First-principles data

the reaction Mo(NH3)I* → Mo(NH2)I* + H* on Mo/N-terminated β-Mo2N(001) was studied in optB88-vdW//rev-vdW-DF2 (remark: the same calculation in rev-vdW-DF2 missed its lab check), where its activation barrier from the adsorbed reactant equals 0.75 eV.